First-principles data

1. amorphous phase of In-Ga-Zn-O with 4:1:1 cation stoichiometry, O atom (bonded to 1 In and 3 Zn at 1.94 to 2.16 Å), quenched, defect-free, sample ID 6: r²SCAN (remark: such values missed their lab check; a learned potential made the glass) C_Q(¹⁷O) 2.49 MHz, asymmetry parameter η of the electric field gradient tensor 0.51
2. Cl at the Cu(111)/W(110) coincidence interface, Γ = 1/1.11 atoms/nm², 10:8 interface supercell, twisted by 5.3°, W lattice strained -0.3% and -2.3%: r²SCAN (remark: not checked against measurements; an idealized interface, with no sites tried inside the W; the conductor would break within itself first) free-surface segregation energy E_seg (substitutional site in bulk Cu → W fracture surface, negative if bound) -4.49 eV
3. amorphous Al2O3 sandwiched between W(110) electrodes with 6.2 additional O atoms/nm², O atom (bonded to 1 Si at 1.61 Å and 2 Al at 1.83 to 1.97 Å; bonded to the added Si; 3.8 Å into the amorphous Al2O3 from the electrode's outer plane) at Si on Al's site (3.1 Å into the amorphous Al2O3 from the electrode's outer plane) in a stack: r²SCAN (remark: one small model of the interface; the stack has a lower, rebuilt form; includes a wider rearrangement of the stack) ground-state net Bader charge on the oxygen atom -1.72 e, screening charge (electrons gained) on the core-hole atom in bands within roughly 1 eV of E_F 0.00
4. a-In-Zn-O (cation ratio In:Zn = 2:1), O atom (bonded to 3 In and 1 Zn; 2.83 Å from the defect) at an O vacancy holding one H (charge +1; as H on metal; the missing O was bonded to 3 In; nearest metals In at 2.0 Å, In at 2.3 Å, In at 3.4 Å, In at 3.6 Å and In at 3.8 Å): r²SCAN (remark: not checked against measurements; a learned potential made the glass; without the cell's charged background, about 0.2 eV higher per unit of positive charge; with the core hole its sign may differ) initial-state ΔBE(O 1s) vs. the O mean in the defect-free film -0.13 eV, change in the atom's initial-state O 1s binding energy on introducing the defect -0.01 eV
5. fluorinated monoclinic ZrO2(-111) surface at a F coverage of 18.0 nm⁻², reaction Zr* + F* + Ga(NMe2)3(g) → Zr(NMe2)* + GaF(NMe2)2(g) at a top Zr atom (originally bonded to 6 F; already out on the surface, 6.4 Å from its lattice site), with surface reconstruction, 1.33 nm² surface cell: r2SCAN+rVV10 (remark: not checked against measurements; includes a rearrangement of the surface; the surface has many rebuilt forms, and lower ones may exist; the surface is metastable, as it has a lower form) ligand-uptake reaction energy -0.01 eV
6. rhombohedral perovskite LaAlO3, vacant aluminum site adjacent to interstitial hydrogen (Vac_Al–H_i), in the q = -2 charge state: r²SCAN (remark: such values missed their lab check, which had only other elements) initial-state ΔBE(Al 2p) vs. defect-free crystal (single atom at r = 4.3 Å from defect center) -0.47 eV
7. gaseous YCl2(OSiMe3), name: dichloro(trimethylsiloxo)yttrium: ωB97M-V without VV10//ωB97X-D3(BJ) permanent dipole moment (PDM) 2.65 D
8. Si0.5Ge0.5(100) with all dimers as OH–Si–Ge–H, alternating in orientation along the row, surface O atom (bonded to Si, and to Zr of the adsorbate; 0.1 Å above the adsorbate-free surface's top heavy atom) beside reacted ZrCp(NMe2)3 (turned into C11H24N3Zr (with H from the slab, on O)), areal coverage of 0.82 per square nanometer: HSE06 ΔSCF on r2SCAN+rVV10 geometries (remark: its lab check passed, but had no case like this; one random arrangement of the alloy; other products may be lower) O 1s binding energy (referenced to the vacuum level of the adsorbate-free surface, calibrated to one measured line) 534.38 eV
9. amorphous In-Zn oxide (In:Zn = 5:1), O atom (neighbours Zn at 2.00 Å (which has 5 O), Zn at 2.02 Å (4 O), Zn at 2.16 Å (5 O), In at 2.18 Å (5 O); 2.75 Å from the defect) at an O vacancy (charge 0; the missing O was bonded to 3 In; nearest metals In at 1.8 Å, In at 1.9 Å, In at 2.2 Å, Zn at 3.4 Å and Zn at 3.5 Å): r2SCAN ΔSCF (remark: not checked against measurements; a learned potential made the glass; it may ionize in a larger cell; includes a lasting rearrangement of the glass) O 1s chemical shift in binding energy, referenced to the average of all O sites in the defect-free film -0.16 eV
10. gas-phase ion-pair formation e⁻ + InCl(NMe2)2 → InCl(NMe2)⁻ + NMe2⁺ (rearranged) + e⁻: r2SCAN-D4//ωB97X-D3(BJ) (remark: not checked against measurements) thermochemical onset at 0 K 5.42 eV
11. clean rhodium (111) surface, ordered monolayer of the alcohol C10H5F17O (R-OH → RO* + ½ H2, R = 1H,1H,2H,2H-perfluorodecyl), 2-molecule cell, 3.22 molecules/nm²: r2SCAN+rVV10 on rev-vdW-DF2 geometries (remark: this kind of calculation missed its lab check; such changes were mostly too negative) WF shift vs. uncoated substrate -0.03 eV
12. dissociation of adsorbed CH2NH into adsorbed CH2 and NH on the Al-terminated NiAl(100) surface: r2SCAN+rVV10//rev-vdW-DF2 (remark: the same calculation in rev-vdW-DF2 missed its lab check) reaction barrier measured from the adsorbed reactant 1.55 eV, E_TS − E(gas-phase reactant) -1.52 eV